r2SCAN+rVV10 predicts that the reaction Si-CH3 + H2O → Si-OH + CH4 of one molecule with one Si-CH3 bond in methyl-terminated OSG (SiCOH) with Me/Si ≈ 0.33 (Si30C10O55H30 cell) (one bond selected for low E_product, r = 1.83 Å, θ(Si–C–X) = 109°/112°/113°, nearest neighbors of attacked Si: 3 O and 1 C, of leaving C: 3 H and 1 Si) (remark: barely checked against measurements; the glass is a bond-switching model; probably about 0.2 eV too low, to judge by coupled cluster on molecules) has a transition-state energy (relative to the free gas and the empty glass) of 1.47 eV and an activation barrier (from the molecule's lowest state beside the bond) of 1.54 eV.

HSE06-D3(BJ)//r2SCAN+rVV10 gives the reaction F* + SiMe3(NMe2) → NMe2* + SiMe3F (SiMe3(NMe2) = (dimethylamino)trimethylsilane) on a-SiO2 with 4.1 F/nm² (simulation cell cross-section 1.45 nm²) (remark: not checked against measurements; one patch of a glass that a learned potential made; the slab has a lower form) a reaction energy (from the separated reactants to the adsorbed products) of -1.11 eV, a reaction energy (from the separated reactants to the separated products) of -0.58 eV and a desorption energy of the gaseous product of 0.53 eV.